formula & symmetry & functional & mean atomic volume [Å3/atom] \\
\hline
PdSbSe4 & C2/m & r2SCAN+rVV10 & 24 \\